DFT results

crystal & symmetry & case & theory & remark & result \\
\hline
amorphous SiO2 surface with an OH density of 4.1 nm⁻² & - & MoO2Cl2 adsorbed on a full inhibitor layer of pivalic acid (bound by tBuCOOH + OH* → C5H9O2* + H2O; 2.8 per nm²), surface cell area 1.45 nm² & ωB97M-V//r²SCAN+rVV10 & not checked against measurements; one patch of a glass that a learned potential made; the slab has a lower form & molecular adsorption energy (negative if bound) -0.71 eV \\
AlEt3 adsorbed on bare Ni(111) & - & adsorbed as the whole molecule, 1.20 per square nanometre & r²SCAN+rVV10 & at best metastable, as a reacted form is lower in r2SCAN+rVV10 & net Bader charge on the adsorbate 0.46 e; work function change on adsorption -1.04 eV; magnitude of the adsorbate's Hirshfeld spin moment 0.02 μB \\
amorphous oxide of In and Zn in the atomic ratio 1:1 & - & Zn atom (bonded to 4 O; 3.75 Å from the defect) at an O vacancy holding one H (charge +1; as H on metal; the missing O was bonded to 3 In and 1 Zn; nearest metals Zn at 2.0 Å, In at 2.2 Å, In at 2.2 Å, In at 2.7 Å and Zn at 3.3 Å) & HSE06 on r²SCAN geometries & such values missed their lab check; a learned potential made the glass & quadrupole coupling C_Q of ⁶⁷Zn 21.6 MHz \\
amorphous oxide of Ga and Zn in the atomic ratio 1:1 & - & O atom (neighbours Ga at 1.84 Å (which has 3 O), Ga at 1.84 Å (4 O), Zn at 1.98 Å (4 O); 2.98 Å from the defect) at an O vacancy (charge +1; the missing O was bonded to 1 Ga and 2 Zn; nearest metals Ga at 1.7 Å, Zn at 2.0 Å, Zn at 2.1 Å, Zn at 2.9 Å and Zn at 3.8 Å) & HSE06 on r²SCAN geometries & not checked against measurements; a learned potential made the glass; this form is never the stable one in HSE06 & isotropic ¹⁷O hyperfine coupling -52.3 MHz; principal ¹⁷O hyperfine value (smallest in size) -41.1 MHz; principal ¹⁷O hyperfine value (middle in size) -41.5 MHz; principal ¹⁷O hyperfine value (largest in size) -74.2 MHz \\
single Ag atom on freestanding 1H-MoSe2 monolayer with an Se divacancy formed by removing the top and bottom Se atoms of one column & - & - & r²SCAN+rVV10 & not checked against measurements & barrier to pass through the sheet from where it lands 2.69 eV \\
α-alumina & - & point defect As_Al, charge +2, atom: Al with 6 O at 1.81 to 2.06 Å, 2.7 Å from the defect & r2SCAN & - & Bader charge of Al (ground state) 2.50 e; change in the Bader charge of Al (from the perfect crystal) -0.01 e \\
O vacancy near the o-Hf0.5Zr0.5O2(100)/a-Al2O3 interface & - & 0.7 Å into the amorphous Al2O3 from interface 1, total charge 0, reaction: the O vacancy + H2 → 2 H on its cations & r2SCAN & one path at one site in one model; may include a change elsewhere in the stack; only H's modes are counted, with one too many at the saddle; not checked against measurements & zero-point correction to the forward barrier (with hydrogen) -0.044 eV; zero-point correction to the forward barrier (with deuterium) -0.031 eV; zero-point correction to the reverse barrier (with hydrogen) -0.055 eV; zero-point correction to the reverse barrier (with deuterium) -0.039 eV; zero-point correction to the reaction energy (with hydrogen) 0.011 eV; zero-point correction to the reaction energy (with deuterium) 0.008 eV \\
bare monoclinic HfO2(-111) & - & N atom (in C4H12NSi; bonded to H, C and Si, and to Hf of the surface) of reacted SiH2(NHtBu)2 (split into C4H12NSi (on Hf and O) and C4H10N (on Hf)), coverage 0.76 per nm² & HSE06 ΔSCF on r²SCAN+rVV10 geometries & not checked against measurements; other products may be lower & core-level N 1s binding-energy shift (relative to N bonded to H, C and Si in gaseous SiH2(NHtBu)2) 1.08 eV \\
α-gallium oxide & - & point defect Cr_i & DD-RSH-CAM & a lower state may be missing; this method missed its lab check on levels & emission width at 300 K (hole capture at charge +2) 0.78 eV \\
amorphous oxide of In and Ga in the atomic ratio 2:1 & - & O atom (bonded to 2 In and 2 Ga; 3.90 Å from the defect) at interstitial H (charge +1; as a hydroxyl; nearest metals In at 2.5 Å, In at 2.6 Å, Ga at 2.6 Å, In at 2.6 Å and In at 2.7 Å) & r2SCAN & such values missed their lab check; a learned potential made the glass & quadrupole coupling C_Q of ¹⁷O 2.00 MHz; field-gradient asymmetry η 0.14 \\
Si dangling bond back-bonded to three N atoms near the interface of Si3N4 on the polar faces of Al0.25Ga0.75N & - & 1.0 Å into the amorphous Si3N4 from interface 2, the N face, (000-1), of Al0.25Ga0.75N against Si3N4, total charge 0, reaction: Si• + H2 → Si-H + H & LC-ωPBE & one path at one site in one model; the products have a lower arrangement; not checked against measurements & reverse barrier 0.21 eV; reaction energy (final less initial state) 0.39 eV \\
monoclinic zirconia & - & point defect Fe_Zr, charge +2, spin 3, about C1 symmetry, nucleus: O with 1 Fe at 2.21 Å and 2 Zr at 2.25 to 2.30 Å, 2.21 Å from the atom with the most spin & r²SCAN on HSE06 geometries & in a test radical the isotropic part was over 25% off the all-electron value & isotropic ¹⁷O hyperfine coupling a -25.6 MHz; axial ¹⁷O hyperfine coupling b (A∥ = a + 2b) -18.4 MHz \\
bare TiN(100) slab & - & reaction [C4H4N]* + Ru(tmm)(CO)3 → [C4H4N]Ru(tmm)(CO)2* + CO (Ru(tmm)(CO)3 = tricarbonyl(trimethylenemethane)ruthenium) at a full inhibitor layer of pyrrole (bound by pyrrole → C4H4N* + ½ H2; 3.9 per nm²), less one molecule per cell,, surface cell area 1.78 nm² & r²SCAN+rVV10 & not checked against measurements & reaction energy (from the separated reactants to the adsorbed products) 0.33 eV; reaction energy (from the separated reactants to the separated products) 0.02 eV \\
Cu4Zr3Ge2 & #189 & after r2SCAN structural relaxation & r²SCAN + Boltzmann transport with a constant relaxation time & this method missed its lab check on Hall coefficients for a constant mean free path & ordinary weak-field Hall coefficient at 295 K (negative if electron-like) (field along a) -2.75 ×10⁻¹⁰ m³/C; ordinary weak-field Hall coefficient at 295 K (negative if electron-like) (field along c) -0.006 ×10⁻¹⁰ m³/C; ordinary weak-field Hall coefficient at 295 K (negative if electron-like) (averaged over directions) -1.84 ×10⁻¹⁰ m³/C \\
gas-phase dissociative ionization e⁻ + BMe2(OH) → BMe(OH) + CH3⁺ + 2 e⁻ & - & - & PBE0-D3(BJ)//ωB97X-D3(BJ) & not checked against measurements & thermochemical threshold energy at 0 K 14.28 eV \\
dissociation of RhO(hfac)* into RhO* and hfac* on Rh(111) & - & hfac: hexafluoroacetylacetonate & rev-vdW-DF2 & - & Rh-O distance in the transition state (breaking bond) 2.41 Å; magnitude of the transition state's imaginary frequency (rigid slab) 44 cm-1; net Bader charge on the adsorbate in the transition state -1.38 e; zero-point correction to the forward barrier -0.05 eV \\
molybdenum (110) surface, bare before adsorption, with 10.7 × 10¹⁴ Cl atoms/cm² adsorbed & - & removal of one surface atom as MoCl(g), 0.84 nm² supercell & rev-vdW-DF2//r²SCAN+rVV10 & not checked against measurements; an upper bound & removal energy (at the easiest site found, with any ligands taken from the surface) 6.68 eV \\
single Mo adatom on one pseudomorphic layer of Zn grown on Cu(100) & - & - & r²SCAN+rVV10 & the adatom is metastable, as it's lower once it enters or rearranges the surface; the adatom is partly embedded, or the surface buckles under it; the added element's arrangement is assumed & distance to the nearest Zn atom (at its lowest site) 2.69 Å; height above the clean surface's outermost atom (at its lowest site) 1.97 Å; Bader charge (at its lowest site) 0.24 e; magnitude of its Hirshfeld spin moment (at its lowest site) 4.01 μB \\
cubic Y2O3 & Ia-3 & interstitial F & HSE06 & a lower state may be missing; the guest may have taken a host atom's site; the host's gap may be too narrow; this method missed its lab check & transition level above valence band (+1/-1) 1.24 eV; transition level below conduction band (+1/-1) 4.42 eV \\
amorphous oxide of In and Ga in the atomic ratio 1:5 & - & Ga atom (neighbours O at 1.84, 1.85, 1.86 and 1.87 Å; nearest metal Ga at 3.07 Å; 4.65 Å from the defect) at an O vacancy (charge +1; the missing O was bonded to 1 In and 2 Ga; nearest metals Ga at 1.5 Å, Ga at 2.0 Å, In at 2.5 Å, Ga at 3.3 Å and Ga at 3.6 Å) & r2SCAN & not checked against measurements; a learned potential made the glass; this method's Ga and In couplings were 30 to 70% too small in two measured radicals; the isotropic part lacks core polarization; this form is never the stable one in HSE06 & isotropic ⁶⁹Ga hyperfine coupling 38.7 MHz; principal ⁶⁹Ga hyperfine value (smallest in size) 37.3 MHz; principal ⁶⁹Ga hyperfine value (middle in size) 37.7 MHz; principal ⁶⁹Ga hyperfine value (largest in size) 41.1 MHz \\
wurtzite GaN alloyed with Zn and Si at 8.33% and 8.33% of the cation sites, respectively & - & single-domain, fully relaxed Ga40Zn4Si4N48 supercell, one special quasi-random structure & LDA & the same calculation in r2SCAN+rVV10 missed its lab check & piezoelectric constant d33 2.7 pm/V; piezoelectric constant d31 -1.5 pm/V; piezoelectric constant d15 -3.3 pm/V; piezoelectric constant d33,f of a clamped film (along c) 1.95 pm/V \\
layered hexagonal ZnO doped with 33.3 cat% Mg, held flat & - & in-plane lattice fixed to that of wurtzite (0001) at +3% biaxial strain, one Zn32Mg16O48 special quasirandom structure & r²SCAN+rVV10 & not checked against measurements & energy relative to the wurtzite film 54.7 meV per formula unit \\
wurtzite AlN alloyed with Sr and Hf at 25% and 25% of the cation sites, respectively & - & stress-free, Al24Sr12Hf12N48 SQS supercell, one configuration & LDA & not checked against measurements & lattice constant a 3.423 Å; lattice constant c 5.198 Å \\
hafnon (hafnium silicate) & - & point defect N_O, charge 0, spin 1/2, about Cs symmetry, nucleus: O with 1 Si at 1.62 Å and 2 Hf at 2.11 to 2.28 Å, 2.85 Å from the atom with the most spin, mean of 2 alike & r²SCAN on HSE06 geometries & in a test radical the isotropic part was over 25% off the all-electron value & isotropic ¹⁷O hyperfine coupling a -2.90 MHz; axial ¹⁷O hyperfine coupling b (A∥ = a + 2b) -2.01 MHz \\
h-BN & - & zinc at the boron position & r²SCAN+rVV10 & - & Bader charge of the Zn atom (defect charge -1) 1.15 e \\
splitting of an adsorbed CCCC molecule into 2 C2 adspecies on Al/Rh-terminated RhAl(110) & - & - & harmonic transition-state theory on rev-vdW-DF2 & this method missed its lab check on barriers & log10 of the forward rate constant in s⁻¹ (200 °C) -0.7; log10 of the forward rate constant in s⁻¹ (300 °C) 1.7; log10 of the forward rate constant in s⁻¹ (400 °C) 3.3; log10 of the backward rate constant in s⁻¹ (300 °C, per site at unit coverages) -2.1 \\
amorphous SiOCN with 11% H (modelled as Si40O40N18C10H14) & - & reaction Si-O + HF → Si-F + H-O of one molecule with one Si-O bond, at one 1.64 Å bond picked for a low product, with the attacked Si bonded to 3 O and 1 C, and the leaving O to 2 Si at an angle of 144° to the bond, in the product & r²SCAN+rVV10 & the glass is a bond-switching model & Bader charge of the attacked Si 3.12 e; Bader charge of the leaving O -1.44 e; Bader charge of the molecule's F -0.87 e; Bader charge of the transferred H 0.64 e \\
reaction LaH2(OH)(g) → LaH2(g) + OH(g) & - & - & ωB97M-V//ωB97X-D3(BJ) & not checked against measurements & bond dissociation energy at 0 K 5.52 eV \\
an isolated pair of neutral Nb and Re atoms & - & lowest electronic state found, relative to the separate atoms & scalar-relativistic CCSD(T) & not checked against measurements & interaction energy (0.4 Å apart) 7081.3 eV; interaction energy (0.45 Å apart) 4958.0 eV; interaction energy (0.5 Å apart) 3490.7 eV; interaction energy (0.6 Å apart) 1848.1 eV; interaction energy (0.7 Å apart) 1056.1 eV; interaction energy (0.8 Å apart) 621.7 eV \\
amorphous InGaZnO4 & - & In atom (neighbours O at 2.12, 2.18, 2.21, 2.25, 2.33 and 2.48 Å; nearest metal Zn at 3.14 Å; 4.6 Å from the defect) at an O vacancy (charge +1; the missing O was bonded to 3 In and 1 Zn; nearest metals In at 2.1 Å, In at 2.3 Å, In at 2.4 Å, Zn at 2.4 Å and Zn at 3.0 Å) & LAK on r²SCAN geometries & not checked against measurements; a learned potential made the glass; it may ionize in a larger cell; the isotropic part lacks core polarization; this form is never the stable one in HSE06 & isotropic ¹¹⁵In hyperfine coupling 230 MHz; principal ¹¹⁵In hyperfine value (smallest in size) 226 MHz; principal ¹¹⁵In hyperfine value (middle in size) 226 MHz; principal ¹¹⁵In hyperfine value (largest in size) 239 MHz \\
near-interface Sn_Ga with added F in a-SiO2/a-InGaZnO4 (model 2) & - & 3.9 Å into the a-InGaZnO4 from interface 1 & HISS & one site in one model; not checked against measurements & binding energy (positive if bound) relative to a free F atom (Fermi level at the VBM of amorphous InGaZnO4) 0.12 eV; binding energy (positive if bound) relative to a free F atom (Fermi level at mid-gap of amorphous InGaZnO4) 1.89 eV; binding energy (positive if bound) relative to a free F atom (Fermi level at the CBM of amorphous InGaZnO4) 3.67 eV \\
gas-phase reaction [Ba(NEt2)2]2 → 2 Ba(NEt2)2 & - & - & a collision-limit estimate on PBE0-D3(BJ) & not checked against measurements & log10 of an upper bound on the high-pressure rate constant in s⁻¹ (200 °C) 0.5; log10 of an upper bound on the high-pressure rate constant in s⁻¹ (300 °C) 4.2; log10 of an upper bound on the high-pressure rate constant in s⁻¹ (400 °C) 6.7 \\